| formula | system | method | remark | result |
|---|---|---|---|---|
| first transition state in the aqueous cleavage of the Si-O bond of Si(OH)2F-OSi(OH)3 (a cluster model of SiO2) by two HF | 3 further explicit waters, etchant at 1 mol/L, its parts already together, associative path; at this point: Si-F forms and H transfer | B3LYP-D4/C-PCM | - | r(Si–O_leaving) 1.618 angstrom; unsigned wavenumber of the imaginary mode 205 cm^-1; length of the forming Si–F bond 2.265 angstrom; attack angle relative to the bond to the leaving group 84 degrees |
| amorphous In-Ga-Zn oxide (In:Ga:Zn = 4:2:3) | In atom (neighbours O at 2.05, 2.12, 2.14, 2.18 and 2.53 Å; nearest metal Zn at 3.13 Å; 2.11 Å from the defect) at an O vacancy (charge +1; the missing O was bonded to 1 In, 1 Ga and 1 Zn; nearest metals Ga at 1.7 Å, Zn at 1.9 Å, In at 2.1 Å, In at 3.2 Å and Ga at 3.3 Å) | LAK on r2SCAN geometries | not checked against measurements; a learned potential made the glass; the isotropic part lacks core polarization; this form is never the stable one in HSE06 | ¹¹⁵In isotropic hyperfine coupling constant -10.6 MHz; weakest principal hyperfine coupling to the indium-115 nucleus 16.2 MHz; ¹¹⁵In HFCC (intermediate-magnitude principal component) -22.8 MHz; ¹¹⁵In HFCC (largest-magnitude principal component) -25.3 MHz |
| amorphous In-Ga-Zn oxide (In:Ga:Zn = 3:1:2) | In atom (with a share of the trapped electrons; neighbours O at 2.22, 2.25, 2.28 and 2.35 Å; nearest metal In at 3.03 Å; 1.52 Å from the defect) at an O vacancy (charge 0; the missing O was bonded to 2 In and 1 Ga; nearest metals In at 1.5 Å, In at 1.6 Å, Ga at 2.9 Å, Ga at 3.1 Å and In at 3.4 Å) | HSE06 ΔSCF on r2SCAN geometries | not checked against measurements; a learned potential made the glass; it may ionize in a larger cell; includes a lasting rearrangement of the glass | E_B(In 3d) − ⟨E_B(In 3d, defect-free film)⟩ -0.46 eV |
| substitutional Zn on an Hf site near the amorphous HfO2/amorphous In3GaZn2O8 interface | 5.8 Å into the amorphous HfO2 from interface 2, at a site bonded to 6 O, Fermi level at the VBM of amorphous In3GaZn2O8, against hcp Zn and hcp Hf | r2SCAN meta-GGA | one site in one model; not checked against measurements | defect formation energy in charge state 0 9.49 eV; defect formation energy in charge state -1 9.82 eV; defect formation energy in charge state -2 10.26 eV |
| adsorbate-free W (110) facet | C atom (in C6H13S; bonded to 2 H, C and S) of reacted HexSH (split into C6H13S (on W) and H (on W)), adsorbate coverage of 0.88 per nm² | r2SCAN on r2SCAN+rVV10 geometries | other products may be lower | atoms-in-molecules (AIM) charge on C in the ground state -0.07 e; atoms-in-molecules (AIM) charge on C with the core vacancy present and its charge counted -1.07 e; gain in QTAIM electron population of the adsorbate due to the core hole (exaggerates the charge transfer) 0.75 |
| gas-phase dissociative ionization e⁻ + Ta(NtBu)(NEt2)2 → Ta(NEt2)2⁺ (rearranged) + NtBu + 2 e⁻ | - | ωB97M-V//ωB97X-D3(BJ) | not checked against measurements; a ground state's spin is unsure; spin-contaminated | 0 K thermochemical threshold energy 11.36 eV |
| substitutional As on the S site in freestanding GaS monolayer | - | r2SCAN+rVV10 | - | q at E_F = E_VBM + E_g/2 -1 e |
| antipolar orthorhombic (Pbca) HfO2 with Sc on 18.8% of the cation sites and compensating vacancies on 4.69% of the O sites | stress-free, one quasi-random Hf26Sc6O61 cell | DFT (PBEsol) | not checked against measurements | shortest cell edge in the pseudocubic setting 5.009 angstrom; intermediate-length cell edge in the pseudocubic setting 5.059 angstrom; longest pseudocubic lattice parameter 5.168 angstrom |